{"formula": "(10-10)-oriented TiPd2In surface", "sg": "No. 194", "case": "7.6 Å thick film", "xc": "HSE06 hybrid DFT", "remark": "doubtful: it includes the strain energy of another functional's geometry", "surface energy [J/m2]": 1.68}
{"formula": "ZnInAsTe", "sg": "R3m", "case": "(11-20) surface, 4.3 Å film", "xc": "HSE06 hybrid DFT", "surface energy [J/m2]": 0.33}
{"formula": "(100)-oriented Sr2Sc2Bi2S surface", "sg": "No. 139", "case": "12.2 Å thick film", "xc": "HISS", "remark": "doubtful: it includes the strain energy of another functional's geometry", "surface energy [J/m2]": 0.57}
{"formula": "(001)-oriented Ta3W2C5 surface", "sg": "No. 71", "case": "15.5 Å thick film", "xc": "MACE-MPA-0 (machine-learned potential)", "surface energy [J/m2]": 2.30}
{"formula": "(10-10)-oriented Hf3Cu4Si2 surface", "sg": "No. 189", "case": "10.8 Å thick film", "xc": "r2SCAN+SOC", "remark": "doubtful: it includes the strain energy of another functional's geometry", "surface energy [J/m2]": 2.37}
{"formula": "(110)-oriented Pd2AgGa surface", "sg": "No. 123", "case": "8.2 Å thick film", "xc": "mBEEF", "remark": "doubtful: it includes the strain energy of another functional's geometry", "surface energy [J/m2]": 1.05}
{"formula": "WRh5", "sg": "P-62m", "case": "(10-10) surface, 12.2 Å film", "xc": "DFT (PBEsol)", "surface energy [J/m2]": 3.05}
{"formula": "(11-20)-oriented CsZnInCl6 surface", "sg": "No. 149", "case": "12.9 Å thick film", "xc": "HSE06 hybrid DFT", "surface energy [J/m2]": 0.06}